| Formula | Space group | System | Functional | Remark | Result |
|---|---|---|---|---|---|
| Si-doped stepped Ir(211) (one dopant atom on the Ir site 0.7 Å below the surface) | - | - | RPBE on rescaled rev-vdW-DF2 geometries | the same calculation in rev-vdW-DF2 missed its lab check on pure metals | Si-for-Ir substitution energy vs. solid silicon and iridium -1.37 eV; segregation energy ΔE_seg referenced to a like site 4.6 Å beneath the surface (negative values favour this site) -1.13 eV |
| M-phase (P21/c) ZrO2 (111) film with 5 layers of metal ions and vacuum on both sides | - | substitutional NH on O sites, 4 per side per 49 Å² cell | LDA on r2SCAN+rVV10 geometries | not checked against measurements; sensitive to the arrangement of H | absolute vacuum-level difference between the two surfaces 0.00 eV |
| hydrogen-covered 4H-SiC(0001) | - | neutral N atom on C's site, 0.98 nm² surface cell | rev-vdW-DF2//r2SCAN+rVV10 | r2SCAN+rVV10 missed its lab check | E(layer 2) − E(layer 6) -0.06 eV; fourth-layer segregation energy, referenced to the sixth layer, negative if favourable 0.09 eV |
| amorphous In-Zn oxide (In:Zn = 1:1) | - | Zn atom (bonded to 4 O at 1.94 to 2.09 Å) (the higher in coupling of 2 such), defect-free, quenched sample 1 | r2SCAN | such values missed their lab check; a learned potential made the glass | ⁶⁷Zn quadrupole coupling C_Q (eQV_zz/h) 27.1 MHz; EFG asymmetry parameter η 0.50 |
| aqueous oxidation of the Si-Si bond of SiH-Si across the dimer of a nine-atom cage cut from Si(100) and capped with H (a cluster model of silicon) by H2O2 | - | 3 extra explicit H2O, [etchant] = 1 M, multistep oxidation pathway | r2SCAN-D4/SMD//B3LYP-D4 | this method missed its lab check | Gibbs free energy of the reactant complex relative to the separated reactants at 25 °C 25.9 kJ/mol; G(intermediate) − G(separated reactants) with the bond still intact at 25 °C 93.2 kJ/mol; TS2 free energy at 25 °C referenced to infinitely separated reactants (Si-O bond making, Si-Si and O-O bond breaking) 90.4 kJ/mol; relative free energy of the product complex (PC) at 25 °C, with the sum of the isolated reactants set to zero -439.1 kJ/mol |
| wurtzite ZnO co-doped with Na (8.33% of cation sites) and In (8.33% of cation sites) | - | zero stress, one Zn40Na4In4O48 special quasirandom structure (SQS) | r2SCAN+rVV10 | - | volume per cation 24.43 Å^3; lattice constant ratio (c/a) 1.588; average internal parameter u 0.3855 |
| the gas-phase reaction GaH2Br → GaHBr + H | - | - | a collision-limit estimate on PBE0-D3(BJ) | not checked against measurements | upper-bound log10 k(p→∞) at 200 °C, with k in s⁻¹ -17.4; upper-bound log10 k(p→∞) at 300 °C, with k in s⁻¹ -11.4; upper-bound log10 k(p→∞) at 400 °C, with k in s⁻¹ -7.2 |
| rutile GeO2 | P42/mnm | interstitial As, in the lowest form on its migration path | r2SCAN | a rival form or path lies close; not checked against measurements | relaxation volume ΔV_rel of the +3 charge state, Fermi energy at the valence band edge 24.3 Å^3; defect relaxation volume in charge state +3 at EF = E_CBM 49.0 Å^3 |
| the gas-phase dissociative ionization e⁻ + Ga(NH2)2 → Ga(NH2)⁺ + NH2 + 2 e⁻ | - | - | B2GP-PLYP-D3(BJ)//ωB97X-D3(BJ) | not checked against measurements | thermodynamic threshold energy at 0 K 10.15 eV |
| amorphous In-Ga oxide (In:Ga = 3:1) | - | In atom (bonded to 5 O; 3.69 Å from the defect) at an O vacancy (charge +2; the missing O was bonded to 2 In and 2 Ga; nearest metals In at 2.2 Å, Ga at 2.4 Å, In at 2.5 Å, Ga at 2.6 Å and Ga at 3.4 Å) | r2SCAN | not checked against measurements; a learned potential made the glass; includes a lasting rearrangement of the glass; without the cell's charged background, about 0.2 eV higher per unit of positive charge; with the core hole its sign may differ | ΔEB(In 1s, initial state) with respect to the pristine-film In average -0.22 eV; initial-state In 1s core-level binding energy shift relative to the same atom in the defect-free structure -0.13 eV |
| β-Si3N4(0001) slab capped with 6.0 NH2/nm² and 6.0 NH/nm² | - | etch step (*N)2(*NH)ZrF + H2O(g) → (*N)2ZrF(OH)···*NH2 (H2O adding across the Zr-N back bond (to *NH); Zr in place of the reacting Si atom; the site also has a dative bond to *NH), 1.50 nm² surface cell | r2SCAN+rVV10 | this method missed its lab check on barriers | forward barrier from the adsorbed state 0.44 eV; transition-state energy minus the sum of the isolated reactant energies -0.37 eV; backward activation energy Ea,b 0.77 eV |
| Mo–Rh pair (neutral atoms, isolated) | - | collision: head-on, energy: CM frame, electronic state: lowest found | scalar-relativistic r2SCAN | not checked against measurements | minimum internuclear distance at a collision energy of 1000 eV 0.683 angstrom; minimum internuclear distance at a collision energy of 3000 eV 0.4843 angstrom |